Simulation summary

optB86b-vdW run on ordered TiMoS2.5Te1.5 (space group P3m1), +2.25% uniaxial strain along [1-100] finished: density of states within about 0.4 eV of the Fermi level = 0.471 states/eV per atom
GGA-PBEsol run on TiZr2Ag (space group Cmmm) finished: density of states within about 0.4 eV of the Fermi level = 0.869 states/eV per atom, highest zone-centre vibration of the computed cell = 247.9 cm⁻¹
SOGGA11 run on Ni9InSb2 (space group P-3m1) finished: density of states within about 0.4 eV of the Fermi level = 0.894 states/eV per atom
GGA-PBEsol run on AlSnSeS (space group Ima2) finished: density of states within about 0.4 eV of the Fermi level = 0.293 states/eV per atom, highest zone-centre vibration of the computed cell = 456.1 cm⁻¹, energy of mixing from AlSnS2 and AlSnSe2 in the I4/mcm structure = -0.264 meV/atom
vdW-DF-cx run on AuIn2 (space group Fm-3m) finished: density of states within about 0.4 eV of the Fermi level = 0.328 states/eV per atom
r²SCAN run on Ti3Ag5 (space group Amm2) finished: density of states within about 0.4 eV of the Fermi level = 0.702 states/eV per atom, spin polarisation near the Fermi level = 10.24 %, highest zone-centre vibration of the computed cell = 214.6 cm⁻¹, largest spin moment on one atom = 1.247 μB, energy of mixing from Ti and Ag in the P63/mmc structure = 95.60 meV/atom
DFT-LDA run on Y3AsS2 (space group P-3m1) finished: density of states within about 0.4 eV of the Fermi level = 0.377 states/eV per atom
TM run on Fe3Zn (space group Cmmm) (remark: doubtful) finished: density of states within about 0.4 eV of the Fermi level = 0.780 states/eV per atom, spin polarisation near the Fermi level = 2.57 %, largest spin moment on one atom = 1.981 μB
r²SCAN run on PtTe (space group Cmcm) finished: density of states within about 0.4 eV of the Fermi level = 0.525 states/eV per atom, highest zone-centre vibration of the computed cell = 156.5 cm⁻¹
DFT-LDA run on CdSnBi2 (space group I-42d) finished: density of states within about 0.4 eV of the Fermi level = 0.125 states/eV per atom, shear modulus (Hill average) = 15.00 GPa, Young's modulus (Hill average) = 40.05 GPa, elastic constant C11 = 53.28 GPa, elastic constant C12 = 34.53 GPa, elastic constant C13 = 33.72 GPa
HSE run on NiCoS2 (space group P-4m2) finished: density of states within about 0.4 eV of the Fermi level = 0.203 states/eV per atom, spin polarisation near the Fermi level = -57.61 %, largest spin moment on one atom = 2.426 μB
r²SCAN run on La6AsP3Se2 (space group C2), +0.8% biaxial strain in the (100) plane finished: density of states within about 0.4 eV of the Fermi level = 0.338 states/eV per atom, energy relative to the unstrained cell = 1.360 meV/atom, mean in-plane stress, positive in tension = 0.957 GPa